Simulation summary

DFT-LDA run on ZnTeCl (No. 11) (remark: doubtful: it includes the strain energy of another functional's geometry) finished: heat of formation = -0.66 eV atom⁻¹